Relaxed structures from a DFT study of Mn on Si's site at the 90° Shockley partial in Si (Fd-3m)

They can include metastable forms and reference structures, such as a clean host or a free molecule. Learned potentials proposed many of the starting structures, and made any amorphous part.

The defect in the dipole's cell (MnSi575, net moment 3 μB), relaxed in r2SCAN:
576
Lattice="18.8602 -18.9094 0.0129 21.0645 18.9094 -0.0214 0 0 15.3992" pbc="T T T"
Si 19.639 -16.15 0.017
Si 21.827 -15.348 0.02
Si 15.07 -12.999 0.013
Si 21.737 -12.991 0.016
Si 17.291 -12.204 0.016
Si 23.922 -12.162 0.017
Si 10.548 -9.868 0.014
Si 17.261 -9.838 0.014
Si 23.898 -9.821 0.015
Si 19.487 -9.054 0.014
Si 19.517 -6.693 0.015
Si 26.127 -6.703 0.015
Si 8.259 -5.884 0.009
Si 15.07 -5.897 0.006
Si 21.744 -5.905 0.014
Si 15.169 -3.53 0.004
Si 21.849 -3.547 0.011
Si 3.677 -2.757 0.018
Si 17.444 -2.758 0.003
Si 24.084 -2.76 0.004
Si 17.739 -0.408 0.012
Si 1.08 0.396 0.028
Si 20.259 2.746 0.004
Si 34.014 2.701 0.01
Si 7.339 2.791 0.003
Si 13.743 2.896 0.018
Si 29.331 3.419 0.034
Si 22.51 3.541 0
Si 36.223 3.546 0.002
Si 15.953 3.604 0.007
Si 29.361 5.82 0.014
Si 16.015 5.939 0.011
Si 22.617 5.9 0
Si 31.607 6.638 -0.004
Si 11.647 6.737 -0.009
Si 18.226 6.709 0.003
Si 24.862 6.676 -0.001
Si 24.892 9.044 -0.001
Si 11.647 9.058 0.005
Si 18.248 9.055 0.006
Si 13.853 9.817 0.034
Si 20.455 9.848 -0.003
Si 27.128 9.826 0.011
Si 20.421 12.204 -0.005
Si 27.102 12.203 -0.001
Si 16.025 12.937 -0.005
Si 22.629 12.996 -0.008
Si 22.533 15.354 -0.011
Si 18.099 16.133 -0.015
Si 28.344 -5.952 0.066
Si 28.403 -3.611 0.14
Si 3.346 -0.398 0.08
Si 7.628 0.428 0.072
Si 13.836 12.148 0.073
Si 30.607 -2.861 0.173
Si 13.347 0.613 0.263
Si 31.135 -0.615 0.655
Si 11.134 0.617 1.256
Si 33.338 -0.609 1.658
Si 11.719 -3.424 1.806
Si 10.577 2.868 1.762
Si 16.322 -16.148 1.939
Si 18.523 -15.346 1.943
Si 18.422 -12.989 1.939
Si 25.023 -12.961 1.927
Si 13.896 -12.257 1.937
Si 20.629 -12.199 1.939
Si 13.892 -9.864 1.929
Si 20.597 -9.843 1.936
Si 27.187 -9.823 1.917
Si 16.132 -9.063 1.94
Si 29.408 -9.109 1.944
Si 9.431 -9.044 1.94
Si 22.805 -9.044 1.94
Si 16.165 -6.687 1.943
Si 22.832 -6.694 1.939
Si 9.435 -6.638 1.929
Si 18.412 -5.908 1.94
Si 25.048 -5.913 1.937
Si 11.687 -5.824 1.869
Si 25.136 -3.561 1.934
Si 4.831 -3.535 1.948
Si 18.515 -3.544 1.941
Si 33.755 -2.897 1.931
Si 20.765 -2.752 1.93
Si 14.057 -2.7 1.908
Si 21.045 -0.401 1.909
Si 27.611 -0.428 1.866
Si 23.318 0.386 1.855
Si 37.705 0.401 1.91
Si 23.621 2.736 1.911
Si 4.074 2.76 1.935
Si 16.966 2.754 1.937
Si 32.732 3.383 1.926
Si 19.192 3.546 1.931
Si 25.916 3.481 1.898
Si 6.225 3.607 1.908
Si 12.712 3.728 1.925
Si 32.72 5.798 1.918
Si 19.296 5.901 1.928
Si 25.988 5.861 1.909
Si 12.736 6.035 1.939
Si 14.951 6.734 1.939
Si 21.52 6.697 1.924
Si 8.341 6.765 1.869
Si 28.267 9.025 1.933
Si 21.554 9.057 1.925
Si 17.155 9.845 1.932
Si 23.778 9.848 1.92
Si 17.121 12.188 1.933
Si 23.754 12.213 1.92
Si 19.311 12.987 1.924
Si 25.978 13.008 1.924
Si 19.209 15.338 1.912
Si 21.394 16.142 1.913
Si 21.078 18.501 1.923
Si 29.406 -6.794 1.967
Si 31.597 -6.018 2.031
Si 27.347 -2.78 2.006
Si 7.055 -2.706 1.956
Si 14.528 -0.371 2.01
Si 4.477 0.413 2.001
Si 16.747 0.4 1.96
Si 30.383 2.643 2.023
Si 28.25 6.624 1.952
Si 14.957 9.061 1.953
Si 31.587 -3.693 2.1
Si 6.791 -0.339 2.107
Si 29.808 0.337 2.312
Si 11.233 -0.341 3.464
Si 34.251 0.335 3.674
Si 9.467 3.683 3.699
Si 26.089 -9.071 3.848
Si 12.776 -9.032 3.846
Si 12.792 -6.632 3.825
Si 24.067 -2.759 3.849
Si 10.659 -2.648 3.754
Si 24.292 -0.404 3.817
Si 36.564 -0.418 3.781
Si 1.1 0.404 3.844
Si 26.507 0.379 3.753
Si 33.986 2.702 3.824
Si 13.684 2.785 3.834
Si 22.522 3.54 3.837
Si 36.209 3.53 3.834
Si 22.628 5.904 3.842
Si 9.45 6.007 3.771
Si 24.873 6.688 3.829
Si 24.909 9.063 3.837
Si 20.414 12.193 3.849
Si 27.146 12.251 3.844
Si 22.62 12.984 3.845
Si 22.515 15.341 3.84
Si 18.112 16.145 3.837
Si 19.646 -16.147 3.869
Si 21.831 -15.343 3.871
Si 15.064 -13.012 3.857
Si 21.733 -12.992 3.864
Si 17.287 -12.214 3.862
Si 23.925 -12.195 3.861
Si 10.547 -9.872 3.861
Si 23.89 -9.852 3.861
Si 17.262 -9.849 3.86
Si 19.487 -9.061 3.861
Si 19.52 -6.701 3.86
Si 26.092 -6.744 3.86
Si 28.308 -6.045 3.877
Si 15.054 -5.87 3.866
Si 21.744 -5.905 3.861
Si 8.322 -5.804 3.863
Si 28.337 -3.739 3.867
Si 21.843 -3.55 3.852
Si 34.824 -3.613 3.88
Si 15.126 -3.492 3.87
Si 8.309 -3.389 3.854
Si 3.652 -2.767 3.864
Si 17.419 -2.743 3.867
Si 3.332 -0.407 3.87
Si 17.722 -0.394 3.92
Si 13.43 0.427 3.904
Si 19.994 0.396 3.867
Si 20.271 2.748 3.851
Si 26.982 2.704 3.864
Si 7.294 2.892 3.859
Si 15.902 3.551 3.859
Si 29.355 5.82 3.91
Si 15.993 5.902 3.863
Si 31.608 6.633 3.851
Si 18.208 6.686 3.854
Si 11.643 6.769 3.862
Si 18.238 9.037 3.853
Si 11.642 9.086 3.875
Si 13.859 9.812 3.884
Si 20.445 9.837 3.851
Si 27.15 9.858 3.85
Si 13.844 12.134 3.918
Si 16.021 12.954 3.866
Si 30.468 -2.873 4.025
Si 29.321 3.421 3.97
Si 7.702 0.602 4.125
Si 29.907 -0.62 4.517
Si 9.906 0.608 5.126
Si 27.689 -0.606 5.495
Si 10.444 2.852 5.632
Si 11.71 -3.434 5.74
Si 27.293 -2.888 5.73
Si 33.413 -0.432 5.708
Si 37.694 0.394 5.702
Si 8.356 6.75 5.72
Si 21.1 18.509 5.742
Si 16.298 -16.156 5.785
Si 18.506 -15.357 5.792
Si 18.413 -12.998 5.79
Si 25.023 -12.944 5.8
Si 13.94 -12.207 5.782
Si 20.621 -12.208 5.791
Si 20.588 -9.852 5.789
Si 13.915 -9.831 5.77
Si 27.195 -9.827 5.769
Si 22.795 -9.059 5.784
Si 29.4 -9.064 5.807
Si 9.43 -9.047 5.787
Si 16.151 -9.048 5.783
Si 16.182 -6.68 5.78
Si 22.817 -6.713 5.787
Si 29.397 -6.743 5.826
Si 9.434 -6.646 5.785
Si 31.602 -6.004 5.849
Si 18.427 -5.905 5.784
Si 25.027 -5.941 5.782
Si 11.681 -5.832 5.764
Si 4.816 -3.552 5.779
Si 25.087 -3.606 5.776
Si 18.531 -3.547 5.78
Si 33.709 -2.794 5.78
Si 7.026 -2.709 5.771
Si 14.018 -2.695 5.82
Si 20.779 -2.75 5.779
Si 21.062 -0.4 5.785
Si 4.316 0.407 5.822
Si 16.589 0.406 5.846
Si 23.299 0.406 5.764
Si 16.955 2.748 5.786
Si 4.078 2.772 5.784
Si 23.598 2.757 5.773
Si 19.19 3.537 5.775
Si 32.858 3.506 5.782
Si 6.235 3.631 5.803
Si 12.656 3.587 5.762
Si 25.865 3.551 5.758
Si 12.7 5.934 5.776
Si 19.296 5.896 5.777
Si 25.967 5.91 5.765
Si 32.784 5.88 5.772
Si 14.916 6.692 5.789
Si 21.524 6.686 5.771
Si 28.228 6.665 5.804
Si 14.938 9.03 5.805
Si 21.556 9.047 5.773
Si 28.258 9.05 5.784
Si 17.144 9.815 5.78
Si 23.781 9.831 5.769
Si 17.121 12.157 5.777
Si 23.751 12.197 5.767
Si 19.305 12.986 5.772
Si 25.971 12.992 5.769
Si 19.213 15.344 5.768
Si 21.401 16.146 5.767
Si 31.588 -3.681 5.893
Si 6.525 -0.374 5.884
Si 14.266 -0.334 5.949
Si 30.634 2.678 5.879
Si 31.227 0.369 6.163
Si 9.813 -0.373 7.311
Si 26.761 0.384 7.482
Si 10.407 -2.681 7.597
Si 24.454 -0.404 7.627
Si 34.513 0.369 7.599
Si 27.018 2.728 7.635
Si 9.464 3.679 7.591
Si 9.44 6.003 7.648
Si 19.64 -16.149 7.718
Si 21.828 -15.346 7.72
Si 15.072 -12.996 7.713
Si 21.739 -12.989 7.716
Si 17.293 -12.201 7.717
Si 23.923 -12.158 7.716
Si 10.55 -9.864 7.714
Si 17.264 -9.836 7.714
Si 23.901 -9.816 7.713
Si 12.785 -9.052 7.697
Si 19.49 -9.05 7.714
Si 26.108 -9.032 7.693
Si 12.815 -6.666 7.675
Si 19.524 -6.69 7.715
Si 26.131 -6.692 7.707
Si 8.259 -5.884 7.709
Si 15.071 -5.896 7.707
Si 21.753 -5.898 7.714
Si 28.338 -5.913 7.739
Si 28.385 -3.571 7.656
Si 34.8 -3.635 7.687
Si 8.184 -3.51 7.698
Si 15.17 -3.53 7.706
Si 21.855 -3.54 7.705
Si 3.678 -2.757 7.72
Si 17.445 -2.757 7.707
Si 24.091 -2.748 7.701
Si 17.74 -0.407 7.713
Si 36.722 -0.412 7.661
Si 1.08 0.397 7.728
Si 19.978 0.397 7.693
Si 20.26 2.746 7.705
Si 34.015 2.704 7.71
Si 7.339 2.793 7.704
Si 13.744 2.895 7.721
Si 29.334 3.434 7.736
Si 22.51 3.542 7.702
Si 36.224 3.548 7.702
Si 15.954 3.604 7.708
Si 29.363 5.83 7.716
Si 16.016 5.939 7.713
Si 22.618 5.901 7.701
Si 31.61 6.644 7.695
Si 18.227 6.709 7.704
Si 24.862 6.676 7.703
Si 11.641 6.754 7.696
Si 24.893 9.043 7.701
Si 11.636 9.082 7.713
Si 18.249 9.055 7.707
Si 13.849 9.822 7.729
Si 20.456 9.848 7.698
Si 27.128 9.827 7.711
Si 20.422 12.204 7.697
Si 27.103 12.203 7.7
Si 16.019 12.94 7.692
Si 22.63 12.994 7.694
Si 22.534 15.353 7.693
Si 18.098 16.133 7.691
Si 30.597 -2.856 7.842
Si 3.346 -0.398 7.781
Si 7.629 0.429 7.772
Si 13.827 12.152 7.76
Si 13.349 0.613 7.965
Si 31.132 -0.612 8.346
Si 11.134 0.617 8.956
Si 33.331 -0.607 9.356
Si 11.719 -3.425 9.506
Si 27.379 -2.689 9.509
Si 27.591 -0.36 9.511
Si 10.577 2.869 9.462
Si 16.324 -16.146 9.64
Si 18.525 -15.343 9.643
Si 18.425 -12.986 9.639
Si 25.026 -12.953 9.627
Si 13.896 -12.256 9.636
Si 20.633 -12.193 9.639
Si 13.893 -9.863 9.629
Si 20.603 -9.837 9.636
Si 27.188 -9.808 9.616
Si 16.133 -9.062 9.64
Si 29.393 -9.054 9.649
Si 9.431 -9.043 9.641
Si 22.812 -9.033 9.639
Si 16.168 -6.686 9.642
Si 22.851 -6.681 9.638
Si 9.435 -6.638 9.629
Si 18.416 -5.907 9.64
Si 25.069 -5.889 9.634
Si 11.687 -5.824 9.569
Si 4.832 -3.535 9.648
Si 18.525 -3.544 9.643
Si 25.18 -3.538 9.619
Si 33.728 -2.899 9.628
Si 20.779 -2.754 9.633
Si 14.057 -2.701 9.609
Si 21.049 -0.402 9.61
Si 23.32 0.387 9.556
Si 37.707 0.402 9.612
Si 23.622 2.736 9.614
Si 4.076 2.763 9.634
Si 16.967 2.754 9.638
Si 32.731 3.383 9.625
Si 19.194 3.545 9.632
Si 25.917 3.482 9.607
Si 6.227 3.612 9.607
Si 12.711 3.732 9.624
Si 32.72 5.799 9.617
Si 19.298 5.9 9.629
Si 25.989 5.861 9.617
Si 12.733 6.041 9.637
Si 14.949 6.739 9.638
Si 21.522 6.696 9.626
Si 8.343 6.776 9.569
Si 28.266 9.026 9.635
Si 21.555 9.056 9.626
Si 17.152 9.846 9.631
Si 23.78 9.845 9.624
Si 17.116 12.189 9.629
Si 23.755 12.21 9.622
Si 19.308 12.988 9.623
Si 25.978 13.008 9.625
Si 19.207 15.338 9.614
Si 21.393 16.143 9.615
Si 21.079 18.502 9.625
Si 29.376 -6.717 9.682
Si 31.592 -6.024 9.721
Si 7.056 -2.706 9.656
Si 14.529 -0.373 9.711
Si 4.478 0.415 9.7
Si 16.748 0.4 9.661
Si 30.384 2.639 9.724
Si 28.25 6.626 9.655
Si 14.953 9.066 9.65
Si 31.549 -3.708 9.778
Si 6.791 -0.339 9.807
Si 29.794 0.335 9.997
Si 11.233 -0.341 11.163
Si 34.246 0.331 11.373
Si 9.467 3.686 11.398
Si 12.775 -9.034 11.546
Si 26.104 -9.042 11.548
Si 12.792 -6.633 11.525
Mn 28.184 -3.58 11.526
Si 24.106 -2.765 11.546
Si 10.658 -2.649 11.454
Si 24.295 -0.411 11.517
Si 36.56 -0.418 11.48
Si 26.514 0.346 11.453
Si 1.102 0.406 11.544
Si 33.984 2.698 11.523
Si 13.684 2.784 11.53
Si 22.525 3.537 11.54
Si 36.208 3.529 11.533
Si 22.629 5.902 11.545
Si 9.449 6.012 11.469
Si 24.876 6.68 11.539
Si 24.91 9.057 11.542
Si 20.413 12.193 11.547
Si 27.146 12.251 11.545
Si 22.619 12.985 11.544
Si 22.516 15.341 11.539
Si 18.097 16.144 11.535
Si 19.649 -16.143 11.568
Si 21.835 -15.337 11.57
Si 15.063 -13.013 11.556
Si 21.739 -12.984 11.564
Si 17.287 -12.214 11.561
Si 23.933 -12.182 11.561
Si 10.547 -9.874 11.561
Si 17.263 -9.849 11.559
Si 23.901 -9.834 11.561
Si 19.489 -9.06 11.56
Si 19.526 -6.7 11.558
Si 26.123 -6.702 11.566
Si 15.054 -5.871 11.565
Si 21.752 -5.905 11.559
Si 28.335 -5.945 11.643
Si 8.322 -5.805 11.563
Si 21.871 -3.55 11.552
Si 34.803 -3.615 11.577
Si 15.129 -3.493 11.57
Si 8.309 -3.389 11.554
Si 3.653 -2.766 11.563
Si 17.424 -2.744 11.566
Si 3.333 -0.405 11.569
Si 17.724 -0.395 11.621
Si 13.43 0.426 11.602
Si 19.997 0.394 11.569
Si 20.273 2.746 11.553
Si 26.987 2.679 11.572
Si 7.294 2.895 11.558
Si 15.902 3.553 11.558
Si 29.355 5.816 11.61
Si 15.993 5.905 11.561
Si 31.606 6.629 11.551
Si 18.208 6.687 11.552
Si 11.64 6.782 11.556
Si 18.237 9.037 11.551
Si 11.634 9.105 11.567
Si 13.855 9.816 11.583
Si 20.445 9.837 11.551
Si 27.15 9.858 11.552
Si 13.838 12.138 11.616
Si 16.017 12.953 11.564
Si 30.448 -2.938 11.726
Si 29.32 3.414 11.67
Si 7.703 0.604 11.824
Si 29.885 -0.677 12.188
Si 9.907 0.609 12.825
Si 27.683 -0.707 13.175
Si 10.444 2.853 13.33
Si 11.709 -3.435 13.439
Si 33.403 -0.44 13.405
Si 37.692 0.393 13.4
Si 8.356 6.753 13.419
Si 21.099 18.51 13.439
Si 16.298 -16.157 13.483
Si 18.506 -15.358 13.491
Si 18.412 -13 13.489
Si 25.023 -12.941 13.499
Si 13.936 -12.213 13.482
Si 20.62 -12.21 13.49
Si 20.586 -9.856 13.488
Si 13.913 -9.836 13.469
Si 27.195 -9.823 13.468
Si 9.429 -9.05 13.487
Si 16.149 -9.051 13.482
Si 22.793 -9.065 13.485
Si 29.402 -9.067 13.511
Si 16.181 -6.683 13.478
Si 22.81 -6.722 13.489
Si 29.405 -6.744 13.544
Si 9.433 -6.648 13.484
Si 25.019 -5.96 13.489
Si 18.427 -5.907 13.482
Si 11.68 -5.833 13.463
Si 4.817 -3.552 13.479
Si 25.093 -3.633 13.488
Si 18.537 -3.548 13.477
Si 20.79 -2.754 13.475
Si 33.691 -2.801 13.48
Si 7.026 -2.709 13.47
Si 14.018 -2.696 13.518
Si 21.065 -0.404 13.487
Si 4.317 0.409 13.521
Si 16.589 0.406 13.544
Si 23.304 0.398 13.465
Si 16.954 2.748 13.484
Si 23.6 2.748 13.475
Si 4.079 2.774 13.483
Si 19.19 3.538 13.474
Si 25.875 3.519 13.471
Si 32.851 3.492 13.481
Si 6.235 3.632 13.502
Si 12.657 3.587 13.455
Si 12.701 5.933 13.465
Si 19.295 5.897 13.476
Si 25.973 5.887 13.473
Si 32.778 5.87 13.471
Si 14.915 6.694 13.487
Si 21.523 6.687 13.47
Si 28.228 6.659 13.504
Si 14.937 9.033 13.503
Si 21.555 9.047 13.472
Si 28.258 9.046 13.484
Si 17.144 9.815 13.478
Si 23.78 9.833 13.469
Si 17.12 12.156 13.474
Si 23.75 12.198 13.466
Si 19.304 12.987 13.47
Si 25.971 12.993 13.468
Si 19.209 15.344 13.462
Si 21.398 16.147 13.463
Si 31.611 -6.018 13.563
Si 31.564 -3.698 13.609
Si 27.318 -2.99 13.618
Si 6.526 -0.374 13.583
Si 14.265 -0.334 13.647
Si 30.625 2.655 13.573
Si 31.206 0.333 13.848
Si 9.813 -0.373 15.01
Si 26.779 0.296 15.202
Si 10.407 -2.681 15.296
Si 24.453 -0.421 15.331
Si 34.509 0.366 15.293
Si 27.028 2.67 15.348
Si 9.463 3.677 15.289
Si 9.441 6 15.345
Si 12.784 -9.055 15.396
Si 26.106 -9.041 15.396
Si 12.814 -6.668 15.374
Si 34.802 -3.638 15.382
Si 8.184 -3.51 15.397
Si 36.72 -0.413 15.357
Si 19.977 0.396 15.39
